We ran r2SCAN+rVV10 on amorphous ZrO2-La2O3 (26.6 mol% La2O3, balance ZrO2) (remark: a learned potential made the glass) and found that its cv (harmonic, 100 K) is 0.175 J/g·K, its cv (harmonic, 150 K) is 0.261 J/g·K, its cv (harmonic, 200 K) is 0.323 J/g·K, its cv (harmonic, 250 K) is 0.367 J/g·K, its cv (harmonic, 300 K) is 0.397 J/g·K and its cv (harmonic, 400 K) is 0.434 J/g·K. We ran r2SCAN+rVV10 on amorphous Hf56La44 oxide (remark: a learned potential made the glass) and found that its cv (harmonic, 500 K) is 0.334 J/g·K and its cv (harmonic, 600 K) is 0.343 J/g·K.